Calculated properties

Within GGA-PBEsol, Co substituting for Cu in PdCu4Sb (F-43m) (1 in 16) is found to have a DOS near E_F (about ±0.4 eV) of 0.500 states/eV per atom, a spin polarization near E_F of -11.46 %, a total magnetic moment per cell of 1.088 Bohr magnetons and a maximum local spin moment of 1.045 Bohr magnetons.